Calculated properties

Compound & Symmetry & Case & Method & Remark & Result \\
\hline
bare cubic TaN(100), distorted & - & surface Ta atom (bonded to 5 N, and to N of the adsorbate; 0.3 Å below the adsorbate-free surface's top heavy atom) beside intact adsorbed NO, coverage 0.65 per nm² & RPBE ΔSCF on r2SCAN+rVV10 geometries & its lab check passed, but had no case like this; the thin slab distorts; the surface is metastable, as it has a lower form; the slab is probably too thin, so it may be 0.4 eV off; a bond of the surface opens & core-level Ta 4f7/2 binding-energy shift (relative to the substrate's own line) 0.05 eV \\
C & Fd-3m & Ag on C's site, charge +2, spin 1/2, about C3v symmetry, nucleus: Ag with 12 C at 1.89 to 2.56 Å, part of the defect, 1.89 Å from the atom with the most spin & PBEsol on HSE06 geometries & - & net spin on the atom (in its Voronoi cell) 0.140 electrons \\
antipolar orthorhombic (Pbca) ZrO2 with Lu on 6.25% of the cation sites and compensating vacancies on 1.56% of the O sites & - & clamped to the polar phase's (111) plane at 0% biaxial strain, in its own lowest orientation, one quasi-random Zr30Lu2O63 cell & r2SCAN & not checked against measurements & shortest edge of the pseudocubic cell 5.061 Å; middle edge of the pseudocubic cell 5.126 Å; longest edge of the pseudocubic cell 5.276 Å \\
a free-standing (101) film of 6 cation layers cut from polar orthorhombic (Pmn21) HfO2 & - & indexed on a 3.4 × 5.1 × 3.8 Å cell, with 2 H2O taken up on each face per 26 Å² cell, faces named by its polarization as cut & r2SCAN+rVV10 & not checked against measurements; the film left that phase as it relaxed, and what it became depends on the search & mean cation Bader charge in cation layer 1 (counted from the polarization's positive face) 2.66 e; mean cation Bader charge in cation layer 2 (counted from the polarization's positive face) 2.66 e; mean cation Bader charge in cation layer 3 (counted from the polarization's positive face) 2.66 e; mean cation Bader charge in cation layer 4 (counted from the polarization's positive face) 2.66 e; mean cation Bader charge in cation layer 5 (counted from the polarization's positive face) 2.66 e; mean cation Bader charge in cation layer 6 (counted from the polarization's positive face) 2.66 e \\
water-induced Si–C bond rupture facilitated by aqueous NH$_{3}$ in the organosilicate low-k model compound Si(OSiH$_{3}$)(OH)$_{2}$-CH$_{3}$ & - & microsolvated by 3 extra waters, 1 mol/L etchant, associative route & r2SCAN-D4/SMD//B3LYP-D4 & this method missed its lab check & Gibbs energy barrier at 25 °C (largest rise from the reactants or any minimum reached first) 141.0 kJ/mol; log10 of the Eyring rate per bond in s⁻¹ (25 °C, 1 mol/L of etchant) -11.9 \\
near-interface O dangling bond back-bonded to three Hf for amorphous HfO$_{2}$ on monolayer MoS$_{2}$ & - & 1.4 Å into the amorphous HfO2 from interface 2, total charge 0, reaction: O-H + H′2 → O-H′ + HH′ & r2SCAN+rVV10 + harmonic transition-state theory & one path at one site in one model; more than one step, with one saddle converged; only H's modes are counted; no tunnelling; not checked against measurements & kinetic isotope effect on the forward rate, hydrogen over deuterium (at 125 °C) 2.4; kinetic isotope effect on the forward rate, hydrogen over deuterium (at 400 °C) 2.2; kinetic isotope effect on the reverse rate, hydrogen over deuterium (at 125 °C) 2.4; kinetic isotope effect on the reverse rate, hydrogen over deuterium (at 400 °C) 2.2 \\
amorphous InGaZnO_x (In/Ga/Zn molar ratio 5/1/3) & - & Ga atom (neighbours O at 1.81, 1.82 and 1.85 Å; H at 1.65 Å; nearest metal Zn at 3.07 Å; 1.65 Å from the defect) at an O vacancy holding one H (charge +1; as H on metal; the missing O was bonded to 1 In, 1 Ga and 1 Zn; nearest metals Ga at 1.7 Å, Zn at 1.8 Å, In at 2.3 Å, Zn at 3.4 Å and In at 3.5 Å) & r2SCAN & such values missed their lab check; a learned potential made the glass & quadrupole coupling C_Q of ⁷¹Ga 14.6 MHz; field-gradient asymmetry η 0.85 \\
alpha-PdCl$_{2}$(110) & - & top Pd atom (originally bonded to 4 Cl) carrying 1 N2H4, surface area of 1.55 nm² per cell & r2SCAN+rVV10 & - & Bader charge of the Pd atom 0.69 e; total Bader charge of the ligands 0.34 e; outward displacement of the Pd atom 1.08 Å; length of the Pd atom's shortest bond to the surface 2.33 Å; number of the Pd atom's remaining bonds to the surface 3 \\
CoAl & Pm-3m & (111) surface, 16.3 Å slab, relaxed in the 1×1 cell, cut between atomic planes 0.81 Å apart, with Al outermost on one side and Co on the other & r2SCAN & - & work function (on the side cut with Co outermost) 4.41 eV \\
RhAl (rhodium aluminide) & No. 221 & Mg$_{Rh}$ defect & r2SCAN & not checked against measurements & solution energy (against bulk Mg and bulk Rh) 2.90 eV \\
alpha-beryllium oxide & - & Ar$_{i}$ defect & r2SCAN with HSE06 band edges & the carriers may be the host's own; a lower state may be missing; a further charge may be stable; a charge may not be stable & lowest stable charge -4 e \\
Co(CO)$_{3}$(NO)_ad → Co(CO)$_{3}$_ad + NO_ad on I-precovered CoSi$_{2}$(111) (Si-term., 5.4 I_ad/nm²) & - & in-plane cell area 1.12 nm² & r2SCAN+rVV10//rev-vdW-DF2 & the same calculation in rev-vdW-DF2 missed its lab check on clean surfaces' barriers; only an estimate, as no saddle converged & activation barrier from the adsorbed reactant 1.11 eV; energy of the transition state relative to the gas-phase reactant 0.69 eV \\
single Ru adatom at an A step (square microfacet) of Ru(0001) whose edge carries Co in every third site & - & - & RPBE & the same calculation in r2SCAN+rVV10 missed its lab check on metal adatoms; functionals disagree on its spin; the added element's arrangement is assumed & adsorption energy at the step's foot, from the free atom (negative if bound) -5.682 eV \\
S-decorated V_N near the interface between Si$_{3}$N$_{4}$ and the polar GaN surfaces & - & at a depth of 1.4 Å in GaN, measured from interface 1 between its Ga face (0001) and Si$_{3}$N$_{4}$ & HSE06 & one site in one model; one charge is only metastable; this method missed its lab check & transition level above valence band of GaN (+1/-1) 3.91 eV \\
gas-phase reaction ReCl$_{5}$ + N$_{2}$H$_{4}$ → Re(NH$_{2}$NH)Cl$_{4}$ + HCl & - & - & PBE0-D3(BJ)//ωB97X-D3(BJ) & the same calculation in ωB97M-V missed its lab check on activation energies; strong spin-orbit coupling is left out & activation enthalpy at 298 K (from separated reactants, triplet path) -54.5 kJ/mol \\
ordered Hf$_{0.5}$Zr$_{0.5}$O$_{2}$ & No. 7 & Y$_{Hf}$ defect, polar orthorhombic phase, Hf and Zr in alternate (001) planes, charge +1, spin 1, about C1 symmetry, nucleus: Hf with 7 O at 2.01 to 2.20 Å, 2.2 Å from the atom with the most spin & HSE06 & a lower, rearranged state exists; the defect's images may have set the spin's place; the isotropic part lacks core polarization & principal ¹⁷⁷Hf hyperfine value (smallest in size) -13.8 MHz; principal ¹⁷⁷Hf hyperfine value (middle in size) -14.4 MHz; principal ¹⁷⁷Hf hyperfine value (largest in size) -15.3 MHz \\
clean Si$_{0.75}$Ge$_{0.25}$(001)-(2×1) surface of a layer commensurate with the silicon lattice (−1.0% in-plane strain) & - & reaction Pb (adatom) + Si (top layer) → Pb (top layer) + Si (adatom) (an adatom's exchange into the top layer), A = 2.36 nm² per surface cell & r2SCAN+rVV10 & not checked against measurements; one random arrangement of the alloy & reaction energy 0.35 eV \\
4H-silicon carbide & - & (Be$_{Si}$ + Ge$_{Si}$) complex, 4H polytype, charge -1, spin 1/2, on the hexagonal site of Si and the hexagonal site of Si, about C1 symmetry, nucleus: C with 4 Si at 1.89 to 1.90 Å, 2.96 Å from the atom with the most spin & r2SCAN on HSE06 geometries & in a test radical the isotropic part was over 25% off the all-electron value & isotropic ¹³C hyperfine coupling a 16.8 MHz; axial ¹³C hyperfine coupling b (A∥ = a + 2b) 7.99 MHz \\
−3.0% biaxially strained clean GaAs(110) & - & neutral Si atom on Ga's site, A = 1.27 nm² per surface cell & r2SCAN+rVV10 & this method missed its lab check & segregation energy from the sixth atomic layer to the top atomic layer (negative if favourable) -0.75 eV; segregation energy from the sixth atomic layer to the second atomic layer (negative if favourable) -0.39 eV; segregation energy from the sixth atomic layer to the third atomic layer (negative if favourable) -0.34 eV; segregation energy from the sixth atomic layer to the fourth atomic layer (negative if favourable) -0.15 eV \\
PtAl$_{2}$ (platinum dialuminide) & No. 225 & fluorite structure, [100] tension at a constant hydrostatic pressure of 4 GPa, other stress components relaxed, stress and strain relative to the hydrostatic state & PBEsol & past the first instability in r2SCAN & true tensile stress (at 40% tensile strain) 36.4 GPa; true tensile stress (at 42.5% tensile strain) 38.1 GPa; true tensile stress (at 45% tensile strain) 39.5 GPa; true tensile stress (at 47.5% tensile strain) 40.6 GPa; true tensile stress (at 50% tensile strain) 41.5 GPa; true tensile stress (at 52.5% tensile strain) 42.1 GPa \\
α-cristobalite SiO$_{2}$(101) slab with 4.9 single Si–OH groups per square nanometer of surface & - & reaction O-Si(SiCl3)Cl2* + H2O → O-SiCl2(OH)* + SiHCl3 (co-reactant's ligand exchange; following O-H* + Si2Cl6 → O-Si(SiCl3)Cl2* + HCl; the grafted Si is bonded to one O of the surface; SiCl3 = trichlorosilyl), in-plane supercell area of 1.63 nm² & rev-vdW-DF2//r2SCAN+rVV10 & r2SCAN+rVV10 missed its lab check on barriers; a higher saddle may lie on the way; other bonds change too & activation barrier (from the adsorbed state) 1.69 eV; transition-state energy (relative to the separated reactants) 1.05 eV; reverse barrier (from the adsorbed products) 2.24 eV \\
first intermediate in the aqueous cleavage of the Si-Si bond of SiF3-SiF3 (a cluster model of silicon) by F⁻ & - & 3 further explicit waters, etchant at 1 mol/L, associative path; at this point: adduct & B3LYP-D4/C-PCM & - & Si-Si distance (bond to the leaving group) 2.343 Å; Si-O distance (new bond) 1.667 Å; angle between the new bond and the bond to the leaving group 122 degrees \\
one Pt adatom on TiN(111) fully covered with NH at the bulk-continuation N sites & - & - & r2SCAN+rVV10 & this method missed its lab check on metal adatoms; a lower site may have been missed; the adatom is metastable, as it's lower once it enters or rearranges the surface; it has partly or wholly broken a bond of the surface; an idealized termination & adsorption energy from the free atom (negative if bound) -2.229 eV \\
a single Pt adatom on Hf(0001) & - & - & transition-state theory on r2SCAN+rVV10 with PBEsol's prefactor & this method missed its lab check on barriers; the program warned about an electronic state; the slab's magnetism may be an artefact & rate per path of hopping in the easiest direction (25 °C) 1.3e+06 s⁻¹; rate per path of hopping in the easiest direction (100 °C) 2.3e+07 s⁻¹; rate per path of hopping in the easiest direction (250 °C) 6e+08 s⁻¹; rate per path of hopping in the easiest direction (400 °C) 3.7e+09 s⁻¹ \\
amorphous In-Ga-Zn oxide (In:Ga:Zn = 5:1:6) & - & O atom (bonded to 2 In and 2 Zn; 2.96 Å from the defect) at an O vacancy holding two H (charge +2; as one H on metal and a hydroxyl; the missing O was bonded to 1 In and 2 Zn; nearest metals Zn at 1.9 Å, Zn at 2.0 Å, In at 2.2 Å, Zn at 2.7 Å and Zn at 3.1 Å) & r2SCAN & such values missed their lab check; a learned potential made the glass & quadrupole coupling C_Q of ¹⁷O 2.65 MHz; field-gradient asymmetry η 0.54 \\
organosilicate glass (SiCOH) with CH3/Si = 1 (Si$_{22}$C$_{22}$O$_{33}$H$_{66}$ model) & - & reaction Si-O + H2S → Si-SH + H-O of one molecule with one Si-O bond, one site picked for a low-lying TS, d(Si–O) = 1.64 Å, ∠Si–O–Si = 127°, attacked Si bound to 3 O + 1 C, leaving O to 2 Si & rev-vdW-DF2 on r2SCAN+rVV10 geometries & the same calculation in r2SCAN+rVV10 missed its lab check on reaction energies; the glass is a bond-switching model & reaction energy (from the free gas and the empty glass, negative if favourable) 0.50 eV \\
ring opening of Si(OH)$_{2}$O(SiH$_{2}$O)$_{2}$, a cluster model of strained SiO$_{2}$, by H$_{2}$PO$_{4}$⁻ in aqueous solution at the Si–O bond of Si(OH)$_{2}$-O & - & microsolvated by 3 extra waters, 1 mol/L etchant, associative route & PBE0-D3(BJ)/SMD//B3LYP-D4 & this method missed its lab check; the change with temperature is unreliable & log10 of the Eyring rate per bond in s⁻¹ (80 °C, 1 mol/L of etchant) 3.0; log10 of the Eyring rate per bond in s⁻¹ (160 °C, 1 mol/L of etchant) 2.9 \\
a-Zn$_{2}$SiO$_{4}$ & - & reaction Si-O + NH3 → Si-NH2 + H-O of one molecule with one Si-O bond, saddle point for a typical Si–O bond (1.64 Å), Si coordinated by 4 O, leaving O coordinated by 1 Si and 2 Zn, angles to the bond 121° and 125° & r2SCAN+rVV10 & a learned potential made the glass; other bonds change too; the highest of 2 saddles; a higher saddle may lie on the way & Bader charge of the attacked Si 3.19 e; Bader charge of the leaving O -1.32 e; Bader charge of the molecule's N -1.60 e; Bader charge of the transferred H 0.61 e \\
baddeleyite (zirconium dioxide) & - & (N$_{O}$ + N$_{O}$) complex, charge +2, spin 1, on the O site with 3 Zr at a mean 2.09 Å and the O site with 3 Zr at a mean 2.09 Å, about C1 symmetry, nucleus: O with 3 Zr at 2.04 to 2.14 Å, 3.29 Å from the atom with the most spin & DD-PBE0 on HSE06 geometries & the ground state is unsure & isotropic ¹⁷O hyperfine coupling a -3.44 MHz; axial ¹⁷O hyperfine coupling b (A∥ = a + 2b) -1.96 MHz; quadrupole coupling eQVzz/h of ¹⁷O -0.65 MHz; net spin on the atom (in its Voronoi cell) 0.022 electrons \\
H interstitial at the Al-terminated θ-CuAl$_{2}$(001)–Ta-terminated WC-type TaN(0001) coincidence interphase boundary & - & 1 solute per 1.08 nm², 3:15 surface unit cell match, twist angle 15°, TaN strain 0.1% and -3.7% & PBEsol & not checked against measurements; an idealized interface, with no sites tried inside the TaN & segregation energy from an interstitial site in bulk CuAl2 (negative if bound) (most stable site) -0.49 eV \\
coherent, periodic (111) multilayer of perovskite-phase BaTiO$_{3}$ and CaTiO$_{3}$ & - & 2 and 2 cation planes in turn, stress-free, space group R3 & DD-PBE0 on r2SCAN+rVV10 geometries & not checked against measurements & theoretical band gap 3.93 eV \\
H_i near HfO$_{2}$/In-terminated InP(001) & - & 1.3 Å into the InP from interface 2, the lower cation-terminated (001) face of InP against HfO2, bonded to 1 O at charge +1, bonded to 1 Hf + 1 In at charge -1 & HISS & one site in one model; shallow levels aren't counted; its depth differs with its charge & stable charge across the gap of InP 1 e \\